crystal; symmetry; case; method; remark; result
wurtzite GaN with substitutional Ca on 12.5% of cations, charge-compensated by N vacancies on 4.17% of the N sublattice; -; stress-free, one quasi-random Ga42Ca6N46 cell; DFT-r2SCAN; "not checked against measurements; the gap is narrow, which makes responses unsure"; longitudinal sound speed along c at open circuit 7.19 km/s
Pbcn ZrO2 (110) slab in vacuum (4 cation layers); -; indexed on a 5.0 × 5.6 × 5.2 Å cell, with 2 H2O taken up on each face per 39 Å² cell; PBEsol on r²SCAN+rVV10 geometries; "not checked against measurements; the Pbcn crystal isn't quite a minimum; it may have no barrier to the lower form; only metastable"; energy relative to the bulk monoclinic (P21/c) phase and free H2O at 0 K 146.2 meV per cation
polar orthorhombic (Pca21) HfO2 with Gd on 6.25% of the cation sites and F on 3.12% of the anion sites; -; stress-free, one quasi-random Hf30Gd2O62F2 cell; r²SCAN+rVV10; -; "mean Born effective charge of Gd 4.04 e; mean Born effective charge of Hf 5.18 e; mean Born effective charge of O -2.58 e; mean Born effective charge of F -1.56 e"
zinc-blende aluminum arsenide; -; O_i, charge -2, no free-carrier scattering, 1e20 defects/cm³; r²SCAN + T-matrix and Boltzmann transport; "this method missed its lab check on dopants that give free carriers; the defect's scattering is probably a little low"; "mean phonon-defect scattering rate from the force-constant change alone (0.5 THz) 0.041 ns⁻¹; mean phonon-defect scattering rate from the force-constant change alone (1 THz) 0.72 ns⁻¹; mean phonon-defect scattering rate from the force-constant change alone (1.5 THz) 3.9 ns⁻¹; mean phonon-defect scattering rate from the force-constant change alone (2 THz) 15 ns⁻¹; mean phonon-defect scattering rate from the force-constant change alone (3 THz) 97 ns⁻¹; mean phonon-defect scattering rate from the force-constant change alone (4 THz) 140 ns⁻¹"
bare W(110) surface; -; "reaction CH3S* → CH3* + S* at a full inhibitor layer of methanethiol (bound by MeSH → CH3S* + ½ H2; 8.1 per nm²), 1.48 nm² cell"; transition-state theory on rev-vdW-DF2//r²SCAN+rVV10; "r2SCAN+rVV10 missed its lab check on layers' densities and losses; a higher saddle may lie on the way; other bonds change too; the product can fall back, so it assumes a further step that takes 1 s; the products may lie far above their lowest places"; "log10 of the net rate per site in s⁻¹, ignoring competing reactions (150 °C) -2.2; log10 of the net rate per site in s⁻¹, ignoring competing reactions (250 °C) -1.8; log10 of the net rate per site in s⁻¹, ignoring competing reactions (350 °C) -1.5; log10 of the net rate per site in s⁻¹, ignoring competing reactions (450 °C) -1.3"
monoclinic HfO2(-111) hydroxylated to 2.3 bridged and 2.3 terminal OH groups/nm²; -; "C atom (in C4H11HfN2; bonded to 2 H, N and Hf) of the adsorbed product of the step O-Hf(NMe2)3* → O-Hf(NMe2)(NMeCH2)* + HNMe2 (earlier: Hf(NMe2)4 binds at O-H and loses NMe2 as HNMe2), coverage 0.76 per nm²"; HSE06 ΔSCF on r²SCAN+rVV10 geometries; "its lab check passed, but had no case like this; the product may have lower forms"; core-level C 1s binding energy (from the vacuum level of the adsorbate-free surface, calibrated to one measured line) 288.66 eV
near-interfacial H_i defect in an a-Al2O3/a-SiO2 stack; -; 5.1 Å into the amorphous SiO2 from interface 1, bonded to 1 O at charge +1, bonded to 1 Si at charge -1, Fermi level at the VBM of amorphous Al2O3, against H2 molecules; DFT-r2SCAN; "one site in one model; not checked against measurements"; formation energy (charge 0) 2.27 eV
isolated Br⁰–Ba⁰ atom pair; -; lowest electronic state found, head-on collision, by centre-of-mass energy; scalar-relativistic Hartree-Fock; not checked against measurements; "distance of closest approach (at 1000 eV) 0.693 Å; distance of closest approach (at 3000 eV) 0.4861 Å"
the gas-phase dissociative electron attachment e⁻ + BMe2(OEt) → BMe2⁻ + OEt; -; -; ωB97M-V//ωB97X-D3(BJ); "not checked against measurements; a structure keeps a stray imaginary mode"; thermochemical threshold energy at 0 K 5.78 eV
rutile titania; P4_2/mnm, no. 136; (V_O–Al_Ti) defect complex, charge +2, spin 1/2, about C1 symmetry, nucleus: O with 2 Ti at 1.86 to 2.12 Å and 1 Al at 1.89 Å, 2.58 Å from the atom with the most spin; DFT-HSE06; -; "isotropic ¹⁷O hyperfine coupling a -8.38 MHz; axial ¹⁷O hyperfine coupling b (A∥ = a + 2b) -5.34 MHz; net spin on the atom (in its Voronoi cell) 0.029 electrons; net s spin on the atom (in its PAW sphere) 0.001 electrons; net p spin on the atom (in its PAW sphere) 0.026 electrons"
filled skutterudite LaPt4Ge12; -; r2SCAN structure; r²SCAN + spin-orbit coupling + Boltzmann transport with a constant relaxation time; the same calculation in r2SCAN missed its lab check on Hall coefficients for a constant mean free path; ordinary weak-field Hall coefficient at 295 K (negative if electron-like) -1.04 ×10⁻¹⁰ m³/C
an isolated pair of neutral Ti and Br atoms; -; lowest electronic state found, positive if the Br end is positive; scalar-relativistic r²SCAN; -; "dipole moment (0.6 Å apart) 0.90 D; dipole moment (0.7 Å apart) 1.64 D; dipole moment (0.8 Å apart) 1.99 D; dipole moment (0.9 Å apart) 1.37 D; dipole moment (1 Å apart) 0.22 D; dipole moment (1.1 Å apart) 0.23 D"
monoclinic arsenic(III) selenide; C2/m, no. 12; Hf_As, on the 4i site with 6 Se neighbours at a mean 2.68 Å, with the pure elements as reservoirs; rev-vdW-DF2 with HSE06 band edges; not checked against measurements; "formation energy with Fermi level in mid gap -3.26 eV; most stable charge with Fermi level in mid gap 1 e"
wurtzite AlN with Sr on 8.33% of the cation sites and Sn on 8.33% of the cation sites; -; stress-free, one quasi-random Al40Sr4Sn4N48 cell; r²SCAN+rVV10; not checked against measurements; "lattice constant a 3.205 Å; lattice constant c 5.130 Å"
aqueous [Ru(C5H7O2)(OH)(H2O)3]⁺; -; "octahedral, doublet, ligand bound by 2 carbonyl O; ligand, in any protonation state: acetylacetonate"; ωB97M-V/SMD//B3LYP-D4 with no outer waters; -; "lowest Wiberg bond order from Ru to the ligand's carbonyl O 0.39; highest Wiberg bond order from Ru to the ligand's carbonyl O 0.43; Wiberg bond order from Ru to hydroxide 0.68; lowest Wiberg bond order from Ru to water 0.27; highest Wiberg bond order from Ru to water 0.35"
4H-silicon carbide; -; F_i, 4H polytype, charge +1, atom: C with 1 F at 1.50 Å and 3 Si at 1.86 to 1.88 Å, 1.5 Å from the defect; DFT-r2SCAN; -; "Bader charge of C (ground state) -1.54 e; change in the Bader charge of C (from the perfect crystal) 1.19 e"
gas-phase dissociative ionization e⁻ + Co(CO)(NO)(SMe2) → Co(CO)(SMe2) + NO⁺ + 2 e⁻; -; -; ωB97M-V//ωB97X-D3(BJ); "not checked against measurements; far from the other functionals; spin-contaminated"; thermochemical threshold energy at 0 K 11.05 eV
wurtzite GaN co-doped with Ca (16.7% of cation sites) and Hf (16.7% of cation sites); -; (0001) film at -2% biaxial strain, one quasi-random Ga32Ca8Hf8N48 cell; HSE06 on r²SCAN+rVV10 geometries; this method missed its lab check; theoretical band gap (counting any defect levels) 2.53 eV
an O vacancy near the interface of amorphous HfO2 on amorphous Al2O3; -; 0.9 Å into the amorphous Al2O3 from interface 1, total charge +1, reaction: H in the O vacancy → the vacancy + H on a nearby anion; DFT-r2SCAN; "one path at one site in one model; the products have a lower arrangement; not checked against measurements"; "reverse barrier 0.06 eV; reaction energy (final less initial state) 3.01 eV"
gas-phase dissociation EtCOMe → CH3CH2CO + CH3; -; parent molecule: 2-butanone; ωB97M-V//ωB97X-D3(BJ); not checked against measurements; bond dissociation energy at 0 K 3.59 eV
amorphous 3:2:1 indium-gallium-zinc oxide; -; "O atom (neighbours Ga at 1.90 Å (which has 4 O), In at 2.14 Å (5 O), In at 2.19 Å (6 O); 3.43 Å from the defect) at an O vacancy (charge +1; the missing O was bonded to 1 In, 1 Ga and 2 Zn; nearest metals Ga at 1.9 Å, Zn at 2.2 Å, Zn at 2.2 Å, In at 2.4 Å and In at 3.5 Å)"; DFT-r2SCAN; "a learned potential made the glass; it may ionize in a larger cell; this form is never the stable one in HSE06"; "net s spin on the atom (in its PAW sphere) 0.008 electrons; net p spin on the atom (in its PAW sphere) 0.072 electrons"
H-saturated Ge(100)-2×1 (two H per dimer, one on each Ge); -; "band of the scissor of CH2 bonded to C and N (mixed with the antisymmetric deformation of CH3 bonded to C; 3 modes per cell) at the reacting site after the step Ge-H* + Hf(NEtMe)4 → Ge-Hf(NEtMe)3* + HNEtMe, 1.3 nm² cell"; DFT-PBEsol; "not checked against measurements; the product may have lower forms; rough, from few k-points"; infrared intensity (per cell, summed over both in-plane directions) 75 km/mol
diamond cubic Si; Fd-3m; In on Si's site next to Sn on Si's site, charge 0, spin 1/2, about C3v symmetry, nucleus: Si with 4 Si at 2.35 to 2.36 Å, 3.76 Å from the atom with the most spin, mean of 3 alike; DD-PBE0 on HSE06 geometries; the isotropic part lacks core polarization; "isotropic ²⁹Si hyperfine coupling a -9.06 MHz; axial ²⁹Si hyperfine coupling b (A∥ = a + 2b) -4.12 MHz"
amorphous WO3 with 4.1 OH per nm² (a model of tungsten's native oxide); -; "MoO2Cl2 adsorbed on a full inhibitor layer of bis(dimethylamino)dimethylsilane (bound by SiMe2(NMe2)2 + 2 H* → SiC4H13N* + C2H7N; 2.0 per nm²), 1.46 nm² cell"; r²SCAN+rVV10; one patch of a glass that a learned potential made; "shortest distance from the molecule's Mo to the surface's O 2.13 Å; height of the precursor's Mo above the undisturbed layer's top heavy atom 0.3 Å; net Bader charge of the adsorbed molecule -0.16 e"
non-crystalline SiO2 with 4.1 surface OH groups per square nanometer; -; reaction O-H* + HBpin → O-B(pin)* + H2 (HBpin = pinacolborane), 1.45 nm² cell, gas at 10 Pa; transition-state theory on HSE06-D3(BJ)//r²SCAN+rVV10; "r2SCAN+rVV10 missed its lab check on sticking probabilities; one patch of a glass that a learned potential made; the slab has a lower form"; "log10 of the net rate per site in s⁻¹, ignoring competing reactions (150 °C) -4.9; log10 of the net rate per site in s⁻¹, ignoring competing reactions (250 °C) -4.3; log10 of the net rate per site in s⁻¹, ignoring competing reactions (350 °C) -3.9; log10 of the net rate per site in s⁻¹, ignoring competing reactions (450 °C) -3.6"
amorphous In2O3; -; In atom (bonded to 5 O at 2.04 to 2.22 Å) (the higher in coupling of 2 such), defect-free, quenched sample 1; DFT-r2SCAN; "such values missed their lab check, which had only other elements; a learned potential made the glass"; "quadrupole coupling C_Q of ¹¹⁵In 178 MHz; field-gradient asymmetry η 0.51"
isolated Ru adatom on 1 ML pseudomorphic Cu/Ru(0001); -; -; DFT-PBEsol; "not checked against measurements; the adatom is metastable, as it's lower once it enters or rearranges the surface; it may sink or react before it hops; it's partly embedded in the top layer; the added element's arrangement is assumed"; "hopping diffusion barrier in the easiest direction 0.921 eV; barrier for exchange with a surface atom 0.210 eV"
amorphous sp²-BN; -; reaction B-N + NH3 → B-NH2 + H-N of one molecule with one B-N bond, at one 1.46 Å bond picked as typical, with the attacked B bonded to 3 N, and the leaving N to 3 B at angles of 106° and 128° to the bond; transition-state theory on r²SCAN+rVV10; "not checked against measurements; the glass is a bond-switching model; other bonds change too; the highest of 2 saddles; no tunnelling or back reaction"; "log10 of the rate per bond in s⁻¹ (in equilibrium with the gas at 1 bar, 400 °C) -11.2; log10 of the rate per bond in s⁻¹ (in equilibrium with the gas at 1 bar, 900 °C) -4.6"
the aqueous cleavage of the Si-N bond of Si(NHSiH3)3-NH2 (a cluster model of silicon nitride) by water (helped by H3PO4); -; 3 further explicit waters, etchant at 1 mol/L, associative path; ωB97M-V/C-PCM//B3LYP-D4; this method missed its lab check; Gibbs energy of the product complex relative to the separated reactants (25 °C) -55.8 kJ/mol
tetragonal HfO2:Ti (P42/nmc, Ti at 6.25% of cations); -; clamped to the polar phase's (111) plane at +3% biaxial strain, in its own lowest orientation, one quasi-random Hf30Ti2O64 cell; DFT-r2SCAN; "not checked against measurements; the tetragonal cell is distorted, and is tetragonal only on average"; mean optical permittivity 4.75
CH3C adlayer on Si-terminated Mo5Si3(110); -; 1.01 nm² cell; RPBE//rev-vdW-DF2; "not checked against measurements; at best metastable in rev-vdW-DF2; a forced packing, past saturation"; "mean formation energy per adsorbate (10.9 per nm², against CH4(g) and H2(g)) 3.39 eV; mean formation energy per adsorbate (11.9 per nm², against CH4(g) and H2(g)) 3.76 eV"
defect-pyrochlore AgTaO3; -; stress-free, space group F-43m; r²SCAN+rVV10; "not checked against measurements; the defect-pyrochlore cell's phonons weren't tested"; "shortest lattice constant 10.383 Å; middle lattice constant 10.383 Å; longest lattice constant 10.383 Å; volume per formula unit 69.97 Å³; largest displacement from an ideal site 0.39 Å"